Simulation summary

We ran LAK on r2SCAN geometries on an O atom (bonded to 1 In and 2 Ga; 2.72 Å from the defect) at an O vacancy holding two H (charge 0; as two H on metals; the missing O was bonded to 3 Ga and 1 Zn; nearest metals Ga at 1.7 Å, Ga at 2.0 Å, Ga at 2.4 Å, Zn at 2.7 Å and Ga at 3.5 Å) in amorphous mixed oxide of indium, gallium and zinc in the atomic proportions 1:4:1 (remark: such values missed their lab check; a learned potential made the glass) and found that its oxygen-17 quadrupolar coupling C_Q is 5.17 MHz.

We ran HSE06 on r2SCAN geometries on an O atom (bonded to 3 In and 1 Zn at 2.08 to 2.27 Å) in a-InZnO (In:Zn = 2:1) (defect-free, melt-quenched sample 5) (remark: such values missed their lab check; a learned potential made the glass) and found that its oxygen-17 quadrupolar coupling C_Q is 1.94 MHz.